DFT results

| formula | system | functional | remark | result |
|---|---|---|---|---|
| the reaction Rh(MeCp)(chd)(g) + 9/4 (CH3)3CNH2(g) → Rh(s) + 75/8 C2H4(g) + 9/4 HCN(g) | chd: 1,3-cyclohexadiene | optB88-vdW//rev-vdW-DF2 | this method missed its lab check, putting depositions too far uphill | reaction energy (electronic) 9.73 eV; Gibbs reaction energy at 200 °C, all gases at 1 bar each 2.15 eV; Gibbs reaction energy at 300 °C, all gases at 1 bar each 0.75 eV; Gibbs reaction energy at 400 °C, all gases at 1 bar each -0.63 eV |
| SiH2(NEt2)2 adsorbed on dried amorphous SiO2, with strained, exposed Si and 1.4 free OH per nm² | intact molecule, surface coverage 0.69 nm^-2 | RPBE-D3//r²SCAN+rVV10 | the same calculation in r2SCAN+rVV10 missed its lab check; one small patch, and a learned potential made the glass; the surface is metastable, as it has a lower form; at best metastable, as a reacted form is lower in r2SCAN+rVV10 | ΔE_ads (negative means binding) -1.63 eV |